Relaxed structures from a DFT study of PF3 adsorbed on Si-terminated PtSi(011) (axes b < a < c) precovered with 12.7 Pt per nm²

They can include metastable forms and reference structures, such as a clean host or a free molecule. Learned potentials proposed many of the starting structures, and made any amorphous part.

A slab (F3PPt68Si48), relaxed in rev-vdW-DF2 with the first 48 atoms held:
120
Lattice="13.2958 0 0 -5.9615 11.8844 0 0 0 25" pbc="T T F"
Si 6.135 1.099 6
Si 12.101 1.52 6
Si 1.321 4.07 6
Si 7.286 4.491 6
Si -3.494 7.041 6
Si 2.472 7.462 6
Si 4.988 10.012 6
Si -2.342 10.433 6
Pt 3.877 0.831 6.859
Pt 8.06 2.352 6.859
Pt -0.938 3.802 6.859
Pt 3.245 5.323 6.859
Pt 7.544 6.773 6.859
Pt -1.569 8.294 6.859
Pt 2.729 9.744 6.859
Pt 6.912 11.265 6.859
Pt 10.164 0.376 7.21
Pt 1.167 1.826 7.21
Pt 5.35 3.347 7.21
Pt 9.648 4.797 7.21
Pt 0.535 6.318 7.21
Pt 4.834 7.768 7.21
Pt -4.279 9.289 7.21
Pt 0.019 10.739 7.21
Si 7.906 0.108 8.069
Si 10.422 2.658 8.069
Si 3.091 3.079 8.069
Si 5.607 5.629 8.069
Si -1.723 6.051 8.069
Si 0.793 8.601 8.069
Si 6.758 9.022 8.069
Si -4.021 11.572 8.069
Si 4.608 0.151 9.099
Si 7.124 2.701 9.099
Si -0.206 3.122 9.099
Si 2.31 5.672 9.099
Si 8.275 6.093 9.099
Si -2.505 8.643 9.099
Si 3.461 9.065 9.099
Si 5.977 11.615 9.099
Pt 0.567 0.984 9.958
Pt 4.866 2.433 9.958
Pt 9.049 3.955 9.958
Pt 0.051 5.405 9.958
Pt 4.234 6.926 9.958
Pt 8.533 8.376 9.958
Pt -0.58 9.897 9.958
Pt 3.719 11.347 9.958
Pt 6.972 0.465 10.245
Pt 11.161 1.979 10.241
Pt 6.347 4.947 10.233
Pt -2.658 6.411 10.249
Pt 1.532 7.923 10.225
Pt 5.829 9.39 10.241
Pt -3.289 10.878 10.238
Pt 2.156 3.436 10.257
Si 2.919 1.269 11.122
Si 6.594 7.224 11.136
Si 1.771 10.19 11.145
Si 8.867 1.714 11.189
Si -1.888 4.251 11.17
Si 4.059 4.677 11.198
Si -0.793 7.68 11.2
Si 7.73 10.616 11.217
Si 5.645 1.658 12.239
Si -0.423 1.246 12.323
Si 8.101 4.233 12.35
Si 0.747 4.562 12.268
Si 3.233 7.156 12.349
Si 9.234 7.593 12.287
Si -1.532 10.153 12.321
Si 4.394 10.535 12.265
Pt 10.479 0.925 12.842
Pt 10.109 5.434 12.842
Pt 0.831 6.861 12.773
Pt 5.227 8.358 12.794
Pt 0.465 11.351 12.838
Pt 1.606 2.381 12.854
Pt 5.669 3.938 12.854
Pt -3.941 9.88 12.885
Pt 3.727 0.445 13.174
Pt 7.28 6.364 13.228
Pt 2.471 9.329 13.23
Pt 7.906 2.087 13.335
Pt -1.161 3.378 13.262
Pt 3.007 4.984 13.321
Pt 6.714 10.997 13.348
Pt -1.761 8.053 13.4
Si 4.55 3.429 14.879
Si -0.166 6.504 14.853
Pt 3.681 7.399 14.891
Si 8.171 9.538 14.913
Si 9.704 0.462 15.021
Pt 8.55 4.577 14.962
Pt -0.972 10.511 14.977
Si 2.334 1.123 15.088
Pt 0.043 1.608 15.072
Si 10.799 3.873 15.309
Si 6.011 6.611 15.373
Pt 5.967 8.987 15.441
Si 1.226 9.741 15.391
Pt 7.354 0.289 15.533
Pt 2.297 3.44 15.649
Pt -2.455 6.301 15.55
Pt 8.294 7.27 15.567
Pt 3.508 10.092 15.643
Pt 4.593 1.205 15.687
Pt -0.248 4.33 15.681
Pt 6.658 2.956 15.752
Pt -2.973 9.091 16.004
Pt 5.742 11.645 15.987
Pt 1.74 6.183 16.157
Pt 9.34 2.343 16.261
Pt 4.434 5.224 16.293
Pt -0.259 8.245 16.322
Pt -4.729 11.345 16.31
P -3.249 9.965 18.011
F -2.643 11.317 18.56
F -2.361 9.036 18.949
F -4.561 9.823 18.881

A slab (F3PPt68Si48), relaxed in rev-vdW-DF2 with the first 48 atoms held:
120
Lattice="13.2958 0 0 -5.9615 11.8844 0 0 0 25" pbc="T T F"
Si 6.135 1.099 6
Si 12.101 1.52 6
Si 1.321 4.07 6
Si 7.286 4.491 6
Si -3.494 7.041 6
Si 2.472 7.462 6
Si 4.988 10.012 6
Si -2.342 10.433 6
Pt 3.877 0.831 6.859
Pt 8.06 2.352 6.859
Pt -0.938 3.802 6.859
Pt 3.245 5.323 6.859
Pt 7.544 6.773 6.859
Pt -1.569 8.294 6.859
Pt 2.729 9.744 6.859
Pt 6.912 11.265 6.859
Pt 10.164 0.376 7.21
Pt 1.167 1.826 7.21
Pt 5.35 3.347 7.21
Pt 9.648 4.797 7.21
Pt 0.535 6.318 7.21
Pt 4.834 7.768 7.21
Pt -4.279 9.289 7.21
Pt 0.019 10.739 7.21
Si 7.906 0.108 8.069
Si 10.422 2.658 8.069
Si 3.091 3.079 8.069
Si 5.607 5.629 8.069
Si -1.723 6.051 8.069
Si 0.793 8.601 8.069
Si 6.758 9.022 8.069
Si -4.021 11.572 8.069
Si 4.608 0.151 9.099
Si 7.124 2.701 9.099
Si -0.206 3.122 9.099
Si 2.31 5.672 9.099
Si 8.275 6.093 9.099
Si -2.505 8.643 9.099
Si 3.461 9.065 9.099
Si 5.977 11.615 9.099
Pt 0.567 0.984 9.958
Pt 4.866 2.433 9.958
Pt 9.049 3.955 9.958
Pt 0.051 5.405 9.958
Pt 4.234 6.926 9.958
Pt 8.533 8.376 9.958
Pt -0.58 9.897 9.958
Pt 3.719 11.347 9.958
Pt 6.976 0.476 10.241
Pt 11.155 1.965 10.238
Pt 2.157 3.437 10.245
Pt 6.346 4.95 10.24
Pt 1.533 7.918 10.233
Pt 5.824 9.382 10.249
Pt -3.282 10.894 10.224
Pt -2.658 6.407 10.257
Si 2.918 1.277 11.146
Si -1.896 4.24 11.123
Si 1.78 10.195 11.138
Si 8.876 1.704 11.216
Si 4.053 4.686 11.188
Si 6.594 7.222 11.171
Si -0.755 7.649 11.199
Si 7.689 10.651 11.2
Si 0.829 4.63 12.24
Si -0.385 1.24 12.321
Si 5.541 1.623 12.265
Si 8.06 4.218 12.324
Si 9.23 7.534 12.268
Si -1.58 10.129 12.35
Si 4.42 10.563 12.287
Si 3.287 7.204 12.351
Pt 1.612 2.439 12.838
Pt 5.666 3.897 12.841
Pt 5.295 8.404 12.844
Pt -3.982 9.833 12.773
Pt 0.414 11.331 12.795
Pt 10.501 0.966 12.882
Pt 10.088 5.353 12.855
Pt 0.856 6.91 12.855
Pt 3.617 0.417 13.231
Pt -1.089 3.416 13.174
Pt 2.467 9.336 13.23
Pt 7.862 2.086 13.348
Pt 3.092 5.058 13.335
Pt 7.322 6.35 13.262
Pt -1.805 7.957 13.321
Pt 6.721 11.023 13.398
Si 9.321 0.623 14.91
Si -0.262 6.401 14.881
Si 8.318 9.479 14.853
Pt -1.133 10.374 14.893
Pt 0.173 1.594 14.975
Si 4.887 3.436 15.018
Pt 3.737 7.551 14.966
Si 10.817 4.097 15.091
Pt 8.526 4.582 15.073
Si 5.986 6.849 15.308
Pt 7.117 0.079 15.443
Si 2.372 0.828 15.394
Si 1.196 9.587 15.372
Pt 2.539 3.259 15.531
Pt 4.655 1.181 15.643
Pt -2.517 6.415 15.649
Pt 6.029 9.278 15.554
Pt 3.48 10.242 15.57
Pt -0.217 4.176 15.685
Pt 8.235 7.305 15.681
Pt 1.846 5.928 15.752
Pt 11.468 0.181 16.012
Pt 6.887 2.738 15.987
Pt -3.074 9.158 16.159
Pt 9.711 2.431 16.309
Pt 4.53 5.317 16.261
Pt -0.38 8.198 16.292
Pt -5.076 11.217 16.325
P 11.188 1.082 18.012
F 11.791 2.44 18.551
F 12.091 0.165 18.948
F 9.885 0.934 18.895

A slab (F3PPt68Si48), relaxed in rev-vdW-DF2 with the first 48 atoms held:
120
Lattice="13.2958 0 0 -5.9615 11.8844 0 0 0 25" pbc="T T F"
Si 6.135 1.099 6
Si 12.101 1.52 6
Si 1.321 4.07 6
Si 7.286 4.491 6
Si -3.494 7.041 6
Si 2.472 7.462 6
Si 4.988 10.012 6
Si -2.342 10.433 6
Pt 3.877 0.831 6.859
Pt 8.06 2.352 6.859
Pt -0.938 3.802 6.859
Pt 3.245 5.323 6.859
Pt 7.544 6.773 6.859
Pt -1.569 8.294 6.859
Pt 2.729 9.744 6.859
Pt 6.912 11.265 6.859
Pt 10.164 0.376 7.21
Pt 1.167 1.826 7.21
Pt 5.35 3.347 7.21
Pt 9.648 4.797 7.21
Pt 0.535 6.318 7.21
Pt 4.834 7.768 7.21
Pt -4.279 9.289 7.21
Pt 0.019 10.739 7.21
Si 7.906 0.108 8.069
Si 10.422 2.658 8.069
Si 3.091 3.079 8.069
Si 5.607 5.629 8.069
Si -1.723 6.051 8.069
Si 0.793 8.601 8.069
Si 6.758 9.022 8.069
Si -4.021 11.572 8.069
Si 4.608 0.151 9.099
Si 7.124 2.701 9.099
Si -0.206 3.122 9.099
Si 2.31 5.672 9.099
Si 8.275 6.093 9.099
Si -2.505 8.643 9.099
Si 3.461 9.065 9.099
Si 5.977 11.615 9.099
Pt 0.567 0.984 9.958
Pt 4.866 2.433 9.958
Pt 9.049 3.955 9.958
Pt 0.051 5.405 9.958
Pt 4.234 6.926 9.958
Pt 8.533 8.376 9.958
Pt -0.58 9.897 9.958
Pt 3.719 11.347 9.958
Pt 6.356 4.962 10.244
Pt -2.663 6.421 10.226
Pt 1.527 7.895 10.244
Pt 5.804 9.363 10.239
Pt 6.97 0.456 10.261
Pt 11.162 1.986 10.251
Pt 2.16 3.424 10.259
Pt -3.287 10.896 10.263
Si -1.913 4.278 11.112
Si 2.961 1.253 11.22
Si 8.875 1.702 11.194
Si 4.042 4.694 11.181
Si 6.541 7.24 11.175
Si -0.731 7.621 11.172
Si 1.78 10.175 11.151
Si 7.734 10.598 11.168
Si 9.226 7.567 12.233
Si -0.393 1.208 12.291
Si 5.585 1.667 12.285
Si 8.042 4.271 12.313
Si 0.797 4.601 12.309
Si 3.264 7.263 12.261
Si -1.588 10.236 12.276
Si 4.471 10.604 12.28
Pt 1.606 2.366 12.846
Pt 5.647 3.956 12.831
Pt 10.075 5.41 12.811
Pt 10.474 1.016 12.881
Pt 0.915 6.947 12.907
Pt 5.23 8.379 12.915
Pt -3.903 9.816 12.895
Pt 0.42 11.366 12.908
Pt -1.177 3.345 13.133
Pt 7.316 6.465 13.249
Pt 2.61 9.43 13.217
Pt 3.744 0.5 13.342
Pt 7.848 2.09 13.283
Pt 3.071 5.15 13.335
Pt -1.749 8.026 13.253
Pt 6.747 10.938 13.28
Pt 8.411 4.449 14.796
Pt 0.453 4.795 14.819
Pt 0.28 9.307 14.783
Pt -0.085 1.452 14.933
Si 4.554 3.783 14.924
Si 9.698 0.894 15.141
Si -0.386 6.974 15.134
Pt 6.847 8.682 15.156
Si -4.016 9.133 15.188
Pt 2.398 3.121 15.423
Pt -2.215 5.439 15.359
Pt 4.191 8.685 15.424
Si 0.197 11.572 15.448
Si 2.404 0.823 15.59
Pt 1.97 7.122 15.595
Pt 2.565 10.784 15.581
Pt 5.4 11.163 15.619
Si -1.216 3.302 15.706
Si 6.658 6.235 15.693
Pt -2.153 10.795 15.704
Pt 4.377 5.964 15.842
Pt 8.894 6.913 15.824
Pt 4.731 1.598 15.908
Pt -5.146 11.031 15.877
Pt 7.511 1.532 15.996
Pt -2.063 8.163 16.173
Pt 9.908 2.888 16.31
Pt 6.328 3.889 16.351
P 2.133 7.06 17.759
F 2.067 5.669 18.481
F 0.94 7.758 18.509
F 3.309 7.712 18.566

A slab (F3PPt68Si48), relaxed in rev-vdW-DF2 with the first 48 atoms held:
120
Lattice="13.2958 0 0 -5.9615 11.8844 0 0 0 25" pbc="T T F"
Si 6.135 1.099 6
Si 12.101 1.52 6
Si 1.321 4.07 6
Si 7.286 4.491 6
Si -3.494 7.041 6
Si 2.472 7.462 6
Si 4.988 10.012 6
Si -2.342 10.433 6
Pt 3.877 0.831 6.859
Pt 8.06 2.352 6.859
Pt -0.938 3.802 6.859
Pt 3.245 5.323 6.859
Pt 7.544 6.773 6.859
Pt -1.569 8.294 6.859
Pt 2.729 9.744 6.859
Pt 6.912 11.265 6.859
Pt 10.164 0.376 7.21
Pt 1.167 1.826 7.21
Pt 5.35 3.347 7.21
Pt 9.648 4.797 7.21
Pt 0.535 6.318 7.21
Pt 4.834 7.768 7.21
Pt -4.279 9.289 7.21
Pt 0.019 10.739 7.21
Si 7.906 0.108 8.069
Si 10.422 2.658 8.069
Si 3.091 3.079 8.069
Si 5.607 5.629 8.069
Si -1.723 6.051 8.069
Si 0.793 8.601 8.069
Si 6.758 9.022 8.069
Si -4.021 11.572 8.069
Si 4.608 0.151 9.099
Si 7.124 2.701 9.099
Si -0.206 3.122 9.099
Si 2.31 5.672 9.099
Si 8.275 6.093 9.099
Si -2.505 8.643 9.099
Si 3.461 9.065 9.099
Si 5.977 11.615 9.099
Pt 0.567 0.984 9.958
Pt 4.866 2.433 9.958
Pt 9.049 3.955 9.958
Pt 0.051 5.405 9.958
Pt 4.234 6.926 9.958
Pt 8.533 8.376 9.958
Pt -0.58 9.897 9.958
Pt 3.719 11.347 9.958
Pt 11.162 1.976 10.233
Pt 2.156 3.44 10.249
Pt 6.346 4.951 10.224
Pt -2.653 6.418 10.24
Pt 1.526 7.907 10.238
Pt 5.825 9.379 10.245
Pt -3.283 10.893 10.241
Pt 6.97 0.464 10.257
Si -1.887 4.253 11.136
Si 6.585 7.219 11.145
Si 1.771 10.183 11.122
Si 2.927 1.279 11.17
Si 8.873 1.706 11.197
Si 4.022 4.709 11.2
Si -0.752 7.645 11.216
Si 7.72 10.627 11.189
Si 4.495 10.57 12.239
Si -0.382 1.26 12.348
Si 5.562 1.589 12.268
Si 8.048 4.184 12.349
Si 0.752 4.62 12.287
Si 3.281 7.181 12.322
Si 9.207 7.564 12.266
Si -1.572 10.159 12.322
Pt 1.626 2.461 12.842
Pt 5.646 3.888 12.772
Pt 10.042 5.387 12.794
Pt 5.279 8.379 12.837
Pt -3.966 9.839 12.842
Pt 10.482 0.965 12.852
Pt 0.871 6.906 12.884
Pt 0.457 11.293 12.854
Pt -1.202 3.39 13.227
Pt 7.284 6.357 13.23
Pt 2.577 9.357 13.174
Pt 3.653 0.406 13.262
Pt 7.822 2.012 13.319
Pt -1.769 8.025 13.346
Pt 6.756 10.999 13.335
Pt 3.053 5.08 13.4
Si 9.366 0.456 14.879
Si 4.648 3.532 14.852
Pt 8.493 4.427 14.89
Si -0.314 6.564 14.911
Pt 0.068 1.602 14.961
Pt 3.837 7.537 14.974
Si 8.549 9.375 15.019
Si 1.185 10.034 15.091
Pt -1.106 10.521 15.073
Si 2.317 0.901 15.309
Si 10.822 3.64 15.368
Pt -2.517 6.017 15.443
Si 6.036 6.768 15.391
Pt 2.358 3.329 15.548
Pt 6.201 9.2 15.533
Pt 7.111 0.469 15.646
Pt -0.191 4.296 15.568
Pt 8.318 7.12 15.643
Pt 4.566 1.358 15.682
Pt 3.445 10.117 15.685
Pt 5.51 11.868 15.757
Pt 1.837 6.119 16.004
Pt -2.745 8.676 15.984
Pt 6.553 3.212 16.157
Pt 9.249 2.252 16.292
Pt 4.55 5.273 16.32
Pt 0.08 8.371 16.31
Pt -5.101 11.255 16.264
P 1.56 7.003 18.009
F 2.177 8.353 18.55
F 2.447 6.072 18.947
F 0.252 6.868 18.887

A slab (Pt68Si48), relaxed in rev-vdW-DF2 with the first 48 atoms held:
116
Lattice="13.2958 0 0 -5.9615 11.8844 0 0 0 25" pbc="T T F"
Si 6.135 1.099 6
Si 12.101 1.52 6
Si 1.321 4.07 6
Si 7.286 4.491 6
Si -3.494 7.041 6
Si 2.472 7.462 6
Si 4.988 10.012 6
Si -2.342 10.433 6
Pt 3.877 0.831 6.859
Pt 8.06 2.352 6.859
Pt -0.938 3.802 6.859
Pt 3.245 5.323 6.859
Pt 7.544 6.773 6.859
Pt -1.569 8.294 6.859
Pt 2.729 9.744 6.859
Pt 6.912 11.265 6.859
Pt 10.164 0.376 7.21
Pt 1.167 1.826 7.21
Pt 5.35 3.347 7.21
Pt 9.648 4.797 7.21
Pt 0.535 6.318 7.21
Pt 4.834 7.768 7.21
Pt -4.279 9.289 7.21
Pt 0.019 10.739 7.21
Si 7.906 0.108 8.069
Si 10.422 2.658 8.069
Si 3.091 3.079 8.069
Si 5.607 5.629 8.069
Si -1.723 6.051 8.069
Si 0.793 8.601 8.069
Si 6.758 9.022 8.069
Si -4.021 11.572 8.069
Si 4.608 0.151 9.099
Si 7.124 2.701 9.099
Si -0.206 3.122 9.099
Si 2.31 5.672 9.099
Si 8.275 6.093 9.099
Si -2.505 8.643 9.099
Si 3.461 9.065 9.099
Si 5.977 11.615 9.099
Pt 0.567 0.984 9.958
Pt 4.866 2.433 9.958
Pt 9.049 3.955 9.958
Pt 0.051 5.405 9.958
Pt 4.234 6.926 9.958
Pt 8.533 8.376 9.958
Pt -0.58 9.897 9.958
Pt 3.719 11.347 9.958
Pt 6.969 0.465 10.249
Pt 11.159 1.977 10.24
Pt 6.346 4.944 10.233
Pt -2.662 6.407 10.243
Pt 1.534 7.922 10.225
Pt 5.826 9.386 10.236
Pt -3.288 10.88 10.227
Pt 2.157 3.435 10.258
Si 2.924 1.267 11.127
Si 6.594 7.222 11.135
Si 1.764 10.191 11.145
Si 8.866 1.717 11.188
Si -1.895 4.25 11.164
Si 4.058 4.676 11.203
Si -0.784 7.667 11.183
Si 7.724 10.618 11.206
Si 5.659 1.656 12.24
Si -0.422 1.25 12.326
Si 8.091 4.243 12.348
Si 0.75 4.569 12.273
Si 9.22 7.598 12.299
Si -1.542 10.163 12.322
Si 4.394 10.541 12.262
Si 3.241 7.157 12.354
Pt 10.478 0.925 12.846
Pt 10.099 5.43 12.843
Pt 0.838 6.868 12.784
Pt 5.232 8.369 12.795
Pt 1.607 2.382 12.856
Pt 5.669 3.939 12.857
Pt -3.955 9.889 12.86
Pt 0.462 11.343 12.857
Pt 3.734 0.456 13.187
Pt 7.274 6.38 13.236
Pt 2.474 9.334 13.226
Pt 7.917 2.095 13.338
Pt -1.165 3.389 13.253
Pt 3.007 4.986 13.329
Pt -1.764 8.038 13.34
Pt 6.722 11.002 13.344
Si 4.516 3.438 14.871
Si -0.18 6.546 14.866
Pt 3.706 7.405 14.89
Si 9.714 0.447 15.029
Pt 8.541 4.629 14.992
Si 8.246 9.585 14.957
Pt -1.028 10.521 15.009
Si 2.309 1.102 15.096
Pt 0.023 1.629 15.065
Si 10.788 3.896 15.297
Si 1.202 9.788 15.334
Si 6.028 6.625 15.414
Pt 5.995 9.006 15.421
Pt 7.342 0.308 15.536
Pt -2.459 6.318 15.565
Pt 8.29 7.293 15.595
Pt 4.565 1.223 15.711
Pt 6.637 2.98 15.706
Pt 2.28 3.43 15.661
Pt -0.258 4.351 15.667
Pt 3.499 10.086 15.652
Pt -2.979 9.068 15.953
Pt 5.757 11.638 15.986
Pt 1.748 6.178 16.126
Pt 9.313 2.358 16.219
Pt 4.436 5.227 16.298
Pt -0.232 8.285 16.34
Pt -4.708 11.37 16.349
